DFT results

| Formula | Symmetry | Method | Atomic volume [Å³/atom] |
|---|---|---|---|
| ordered Mg0.5Cd1.5SnO4 | R-3m | DFT-r2SCAN | 13.2 |
| InGaAsSb | I212121 | WC | 28.3 |